First-principles data

Crystal & Symmetry & Case & Method & Remark & Result \\
\hline
Ge3N8Si3 & Pm, #6 & +1.5% biaxial strain in the (100) plane & HSE06@PBE & - & theoretical smallest direct gap 4.735 eV \\
MnP-type NiSi & - & - & GGA-PBEsol & - & density of states within about 0.2 eV of the Fermi energy 0.258 states/eV per atom \\
Mn2NiSe4 & Fd-3m, #227 & - & DFT-LDA & doubtful & density of states within about 0.4 eV of the Fermi energy 0.625 states/eV per atom; spin polarization ratio near the Fermi energy 10.34 %; maximum local spin moment 3.273 Bohr magnetons \\
BrCsGeI2 & P4/mmm, #123 & on the lattice of CsGeClI2 & PET-MAD-S 1.6 (machine-learned potential) & - & elastic modulus C44 11.46 GPa; polycrystalline Poisson's ratio ν (Hill average) 0.273; polycrystalline longitudinal sound velocity 3.035 km/s; vt (polycrystal) 1.696 km/s; θD^el 167.8 K \\